Simulation summary

ScTiHf2Pd12 in I4/mmm; HSE06 hybrid DFT (remark: doubtful: it includes the strain energy of another functional's geometry); enthalpy of formation: -1.00 eV atom⁻¹
Ga₅Rh₂ in P1̄, neutral gallium monovacancy (12-fold site), 28-atom cell; HSE06 hybrid DFT; density of states within about 0.4 eV of the Fermi energy: 0.192 states/eV per atom
CoNiSi4 in Pmmn, (100) surface, 5.6 Å film; r2SCAN meta-GGA (remark: doubtful); density of states within about 0.2 eV of the Fermi energy: 0.465 states/eV per atom
AuNiSbSn in P3m1, cadmium substituting for tin, 1 in 9; r2SCAN meta-GGA (remark: doubtful); substitutional energy: 0.07 eV
BiCu₂Pd₉ in P4/mmm, neutral antisite bismuth on the copper sublattice, 24-atom cell; r2SCAN+D3(BJ); density of states within about 0.4 eV of the Fermi energy: 0.712 states/eV per atom
Ge₅Se₅Sn₃Te₃ in Cm, neutral selenium monovacancy (site 1 of 4), 32-atom cell; r2SCAN meta-GGA; computed largest gap near E_F: 0.503 eV; computed E_gap (HOMO-LUMO): 0.503 eV
NbNi₂Pt₆, slab model of the (100) surface, about 11 Å thick (on the ordered crystal's own axes), with Pd for the outermost Pt; GGA-PBEsol; density of states within about 0.2 eV of the Fermi energy: 0.970 states/eV per atom
Al₄LaRhSi₂ in P4/mmm, zinc substituting for aluminum, 1 in 16; HSE06 hybrid DFT; density of states within about 0.4 eV of the Fermi energy: 0.249 states/eV per atom
B₂CoMn in Pmc2₁, (010) surface plane, 7.9 Å film; GGA-PBEsol; density of states within about 0.2 eV of the Fermi energy: 0.661 states/eV per atom; spin polarization near the Fermi level: -47.32 %; maximum site-projected spin moment: 2.775 Bohr magnetons
BaMg₆Zn₄ in P6̄m2, neutral magnesium interstitial, 33-atom cell; r2SCAN+SOC; density of states within about 0.4 eV of the Fermi energy: 0.352 states/eV per atom
Pt₄S₄SeTe₃ in Cm, arsenic substituting for sulfur (site 1 of 3), 1 in 12; GGA-PBEsol; substitutional energy: -0.01 eV
double perovskite CoNbO₆Sr₂ in Fm3̄m, lanthanum substituting for strontium, 1 in 8; GGA-PBEsol; computed E_gap (HOMO-LUMO): 0.000 eV
CuFe₂S₃ in Pnma, (010) surface plane, 14.4 Å film; GGA-PBEsol (remark: doubtful: this method may have relaxed the cell to another structure than the given one); surface formation energy: 0.92 J m-2
ordered Sn₀.₁₂₅Ge₀.₇₅Si₀.₁₂₅ in Cm, neutral silicon monovacancy, 32-atom cell, from the pure elements; DFT-LDA; formation enthalpy: 1.53 eV
Sr2PtNi3Ge4 in C222, Zn substituting for Ni (4-fold site), 1 in 9; HSE06 hybrid DFT; substitutional energy: 0.11 eV
VGaO3 in P63/mmc; HSE06 hybrid DFT; computed largest gap near E_F: 2.795 eV; computed E_gap (HOMO-LUMO): 2.795 eV; maximum site-projected spin moment: 1.724 Bohr magnetons